{"formula": "ZrTa2Nb3N6", "sg": "Cm, No. 8", "case": "+0.75% uniaxial deformation along [001]", "xc": "PET-MAD-S 1.6 (machine-learned potential)", "strain energy Es [meV per atom]": 0.795, "stress along the uniaxial loading direction (positive for tension) [GPa]": 3.143}
{"formula": "Ni2AsBr", "sg": "P-4m2, No. 115", "case": "+2.4% uniaxial deformation along [100]", "xc": "AM05+U", "strain energy Es [meV per atom]": 2.471, "stress along the uniaxial loading direction (positive for tension) [GPa]": 1.955}
{"formula": "Ag3Al5", "sg": "Amm2", "case": "+2.25% uniaxial strain along [001], other dimensions held", "xc": "DFT (PBEsol)", "remark": "doubtful", "strain energy Es [meV per atom]": 3.251}
{"formula": "W2MoS6", "case": "atomically thin sheet, uniaxial Δa/a0 = +2.4%, with a the shortest lattice vector", "xc": "PET-OMat-S (machine-learned potential)", "strain energy Es [meV per atom]": 6.177, "uniaxial stress as force per unit width (positive for tension) [N/m]": 2.728}
{"formula": "TiO2-II", "sg": "Pbcn, No. 60", "case": "+1% uniaxial deformation along [010]", "xc": "PET-MAD-S 1.6 (machine-learned potential)", "strain energy Es [meV per atom]": 0.562, "stress along the uniaxial loading direction (positive for tension) [GPa]": 1.813}
{"formula": "ordered In0.25Ga0.375Al0.375N", "sg": "Pm, No. 6", "case": "(001) plane strained biaxially by -1.5%", "xc": "DFT (PBEsol)", "strain energy Es [meV per atom]": 6.539, "average in-plane normal stress (+ tensile, − compressive) [GPa]": -5.792}
{"formula": "LiPb2O6I", "sg": "Fm-3m, No. 225", "case": "+3% (111) biaxial strain, out-of-plane dimension fixed", "xc": "DFT (PBE)", "strain energy Es [meV per atom]": 10.99, "average in-plane normal stress (+ tensile, − compressive) [GPa]": 4.095}
{"formula": "AgCuS", "sg": "Cmcm", "case": "+2.4% uniaxial strain along [100], other dimensions held", "xc": "DFT (r2SCAN)", "strain energy Es [meV per atom]": 3.539, "stress along the uniaxial loading direction (positive for tension) [GPa]": 2.758}
{"formula": "LiInO2", "sg": "I41/amd", "case": "+1% uniaxial strain along [001]", "xc": "DFT (PBEsol)", "strain energy Es [meV per atom]": 0.198, "stress along the uniaxial loading direction (positive for tension) [GPa]": 0.542}
{"formula": "PbZnO2", "sg": "P4mm, No. 99", "case": "+2.4% uniaxial deformation along [110]", "xc": "rev-vdW-DF2", "strain energy Es [meV per atom]": 4.851, "stress along the uniaxial loading direction (positive for tension) [GPa]": 4.016}
{"formula": "AuTe2I", "sg": "Pmma, No. 51", "case": "[010], [100] shear strain component = +1.5%", "xc": "DFT (r2SCAN)", "strain energy Es [meV per atom]": 0.083, "τ [GPa]": 0.053}
{"formula": "RuNi", "sg": "P4/mmm", "case": "+3% uniaxial strain along [100]", "xc": "PET-OMat-S (machine-learned potential)", "strain energy Es [meV per atom]": 6.631, "stress along the uniaxial loading direction (positive for tension) [GPa]": 5.477}
{"formula": "YSc2N3", "sg": "C2/m, No. 12", "case": "(100) plane strained biaxially by +2%", "xc": "DFT (PBE)", "strain energy Es [meV per atom]": 12.21, "average in-plane normal stress (+ tensile, − compressive) [GPa]": 7.833}
{"formula": "rock-salt LiF", "case": "+1% uniaxial deformation along [001]", "xc": "MACE-MPA-0 (machine-learned potential)", "strain energy Es [meV per atom]": 0.239, "stress along the uniaxial loading direction (positive for tension) [GPa]": 0.875}
{"formula": "Mg2CdPAs", "sg": "P3m1, No. 156", "case": "(0001) plane strained biaxially by -1.2%", "xc": "DFT (PBE)", "strain energy Es [meV per atom]": 2.711, "average in-plane normal stress (+ tensile, − compressive) [GPa]": -1.626}
{"formula": "CaMgAsI", "sg": "Pmm2, No. 25", "case": "(001) plane strained biaxially by +1.5%", "xc": "PBE+D3", "strain energy Es [meV per atom]": 1.310, "average in-plane normal stress (+ tensile, − compressive) [GPa]": 0.396}
{"formula": "Ge2Bi2Te5", "sg": "Cm, No. 8", "case": "(010) plane strained biaxially by +2%", "xc": "PET-OMAD-S (machine-learned potential)", "strain energy Es [meV per atom]": 5.497, "average in-plane normal stress (+ tensile, − compressive) [GPa]": 1.333}
{"formula": "ordered SrZr0.5Ti0.5O3", "sg": "P4/mcc, No. 124", "case": "+3% (001) biaxial strain, out-of-plane dimension fixed", "xc": "optB88-vdW", "strain energy Es [meV per atom]": 24.19, "average in-plane normal stress (+ tensile, − compressive) [GPa]": 9.233}
{"formula": "wurtzite Si0.5Ge0.5", "sg": "P63mc, No. 186", "case": "(0001) plane strained biaxially by +1%", "xc": "PET-OMat-S (machine-learned potential)", "strain energy Es [meV per atom]": 2.450, "average in-plane normal stress (+ tensile, − compressive) [GPa]": 1.756}
{"formula": "Cd3MgZn2O6", "sg": "P31m, No. 157", "case": "-1% uniaxial deformation along [11-20]", "xc": "r2SCAN+D3(BJ)-ATM", "strain energy Es [meV per atom]": 0.332, "stress along the uniaxial loading direction (positive for tension) [GPa]": -0.756}
{"formula": "ordered AlP0.5Sb0.5", "sg": "R3m, No. 160", "case": "(0001) plane strained biaxially by +1.6%", "xc": "DFT (PBEsol)", "strain energy Es [meV per atom]": 5.327, "average in-plane normal stress (+ tensile, − compressive) [GPa]": 2.127}
{"formula": "W3S4Se2", "case": "atomically thin sheet, uniaxial Δa/a0 = -1.5%, with a the shortest lattice vector", "xc": "DFT (PBEsol)", "strain energy Es [meV per atom]": 3.121, "uniaxial stress as force per unit width (positive for tension) [N/m]": -2.248}
{"formula": "pyrochlore Y2Ge2O7", "case": "+1.2% uniaxial deformation along [111]", "xc": "PET-MAD-S 1.6 (machine-learned potential)", "strain energy Es [meV per atom]": 1.479, "stress along the uniaxial loading direction (positive for tension) [GPa]": 3.560}
{"formula": "high quartz (SiO2)", "case": "(11-20) plane strained biaxially by -3.6%", "xc": "non-SCC DFTB (tight binding)", "strain energy Es [meV per atom]": 22.39, "average in-plane normal stress (+ tensile, − compressive) [GPa]": -7.541}
{"formula": "Al5InN6", "sg": "P-3m1", "case": "+3.6% shear strain between [1-100] and [0001]", "xc": "DFT-LDA", "strain energy Es [meV per atom]": 6.128, "τ [GPa]": 6.219}
{"formula": "ordered Ta0.5Nb0.5As0.5P0.5", "sg": "Imm2, No. 44", "case": "(100) plane strained biaxially by +0.5%", "xc": "DFT-LDA", "strain energy Es [meV per atom]": 0.757, "average in-plane normal stress (+ tensile, − compressive) [GPa]": 1.616}
{"formula": "VRuO4", "sg": "Cmmm, No. 65", "case": "+2.4% [001] uniaxial strain, lateral dimensions fixed", "xc": "CHGNet 0.3.0 (machine-learned potential)", "remark": "doubtful: it relaxed to a cell whose proportions differ from the given one's by over 8%", "strain energy Es [meV per atom]": 5.899, "stress along the uniaxial loading direction (positive for tension) [GPa]": 7.207}
{"formula": "half-Heusler TiPtGe", "sg": "F-43m", "case": "-0.5% biaxial strain in the (111) plane", "xc": "DFT (r2SCAN)", "strain energy Es [meV per atom]": 0.855, "average in-plane normal stress (+ tensile, − compressive) [GPa]": -1.579}
{"formula": "transjordanite (Ni2P)", "case": "-2.4% uniaxial deformation along [0001]", "xc": "MACE-MPA-0 (machine-learned potential)", "strain energy Es [meV per atom]": 2.218, "stress along the uniaxial loading direction (positive for tension) [GPa]": -2.562}
{"formula": "SiGeC14", "sg": "Imm2", "case": "-1.5% biaxial strain in the (001) plane", "xc": "GFN1-xTB (tight binding)", "strain energy Es [meV per atom]": 7.709, "average in-plane normal stress (+ tensile, − compressive) [GPa]": -11.84}
{"formula": "TiS3", "sg": "P21/m", "case": "-1.5% biaxial strain in the (001) plane", "xc": "PBE+D3(BJ)", "strain energy Es [meV per atom]": 4.566, "average in-plane normal stress (+ tensile, − compressive) [GPa]": -2.593}
{"formula": "Ge3Si", "sg": "P3m1", "case": "-1.2% biaxial strain in the (0001) plane", "xc": "Tersoff (force field)", "strain energy Es [meV per atom]": 3.828, "average in-plane normal stress (+ tensile, − compressive) [GPa]": -2.388}